First-principles data

La2AgSi in Fm-3m
functional: optB86b-vdW
wavenumber of the lowest-lying optical phonon at the Brillouin zone centre (negative if imaginary): 79.37 cm^-1

monoclinic C$_{10}$H$_{10}$O$_2$S$_2$ in C2/c, no. 15, +1.5% biaxial strain in the (010) plane
functional: HSE06+D3
theoretical energy gap: 4.7 eV

orthorhombic Os$_2$Fe$_4$GaSn in Amm2, no. 38, +1.2% biaxial strain in the (010) plane
functional: rVV10
N(E) within ~0.2 eV of E$_F$: 0.994 states/eV per atom
spin polarization near E$_F$: -9.33 %
largest single-site spin moment (m$_{max}$): 2.192 Bohr magnetons

Sn7C6Si in R3m
functional: PBEsol
volume per atom: 18 Å3/atom

tetragonal Ba$_2$YFe$_3$O$_8$ in P4/mmm, no. 123, -1.5% biaxial strain in the (100) plane
functional: HSE06
largest single-site spin moment (m$_{max}$): 4.252 Bohr magnetons
experiment: unstrained Ba2YFe3O8 (P4/mmm): ordered moment 3.8 μB (for Fe, 10 K, neutron diffraction)

monoclinic YAgSe$_2$ in C2/m, no. 12, +1.5% biaxial strain in the (100) plane
functional: r2SCAN
cell parameter a: 15.51 Å
cell length b: 4.253 Å
lattice constant c: 7.324 Å
mass per unit volume: 5.515 g/cm3
nearest-neighbor distance averaged over all atoms: 2.706 Å
min. Ag–1NN distance: 2.625 Å
experiment: unstrained YAgSe2 (orthorhombic, AgErSe2 type, P212121): density 5.79 g/cm³ (X-ray density)

rhombohedral NaIn$_4$I$_5$ in R-3m, no. 166, +1.2% biaxial strain in the (0001) plane
functional: HSE06
theoretical energy gap: 2.1 eV

RhCu2Al4 in Cmmm
functional: PBEsol
volume per atom: 14 Å3/atom

rhombohedral Mg$_2$Ir$_3$Ga in R-3m, no. 166
functional: MS-PBEl
volume per atom: 16 Å3/atom

rhombohedral MgScAlHfO$_6$ in R3, no. 146
functional: DD-r2SCANH
theoretical energy gap: 7.5 eV

orthorhombic RhAgCu$_5$Al in Pmm2, no. 25
functional: N12
N(E) within ~0.2 eV of E$_F$: 0.390 states/eV per atom

orthorhombic Gd$_3$RuO$_7$ in Cmcm, no. 63, -0.75% biaxial strain in the (010) plane
functional: PBEsol
largest single-site spin moment (m$_{max}$): 6.796 Bohr magnetons
strain energy: 1.729 meV atom⁻¹
average in-plane stress (tensile positive): -2.600 GPa

tetragonal WZnAl$_2$ in I4/mmm, no. 139
functional: SCAN
remark: doubtful: it includes the strain energy of another functional's geometry
E$_f$: -0.2 eV/atom

trigonal Sr$_2$NiPtO$_6$ in P-3m1, no. 164, on the lattice of Ba2NiPtO6
functional: WC
m$_e$*: 1.43 m_0

orthorhombic TiV$_2$C$_2$ in Immm, no. 71
functional: r2SCAN
N(E) within ~0.2 eV of E$_F$: 0.379 states/eV per atom

hexagonal TaCu$_3$Al$_2$ in P6$_3$/mmc, no. 194
functional: PBEsol
elastic stiffness coefficient c$_{33}$: 287.2 GPa
elastic stiffness coefficient c$_{44}$: 47.25 GPa
Poisson's ratio from the Hill-averaged bulk and shear moduli: 0.319
longitudinal sound velocity v$_l$ (polycrystalline): 5.298 km/s
polycrystalline transverse sound velocity: 2.731 km/s
elastic-constant Debye temperature T$_D$: 382.4 K

cubic Cu$_3$P in Pm-3m, no. 221
functional: r2SCAN
reciprocal of the direction-averaged inverse hole effective mass: 0.746 m_0

rhombohedral TaTiC in R3m, no. 160
functional: SCAN+rVV10
N(E) within ~0.4 eV of E$_F$: 0.619 states/eV per atom

cubic GeC$_2$N$_4$ in Pn-3m, no. 224
functional: HSE06
theoretical energy gap: 5.7 eV

tetragonal K$_3$Na$_2$AuO$_2$Te in P-4m2, no. 115, +1% biaxial strain in the (001) plane
functional: RS-DDH+SOC
theoretical smallest direct gap: 3.777 eV

Cr4NiGaC2 in P-6m2
functional: r2SCAN
E$_f$: 0.1 eV/atom

Lu4AlSiNO8 in P21/c
functional: LDA
remark: doubtful: it includes the strain energy of another functional's geometry
E$_f$: -3.5 eV/atom

trigonal Li$_2$SiF$_6$ in P321, no. 150
functional: PET-MAD-S 1.6 (machine-learned potential)
volume per atom: 10 Å3/atom

rhombohedral ordered Cd$_{0.8}$Hg$_{0.2}$Se$_{0.4}$Te$_{0.6}$ in R3m, no. 160, +3.6% uniaxial strain along [11-20]
functional: MACE-MPA-0 (machine-learned potential)
volume per atom: 35 Å3/atom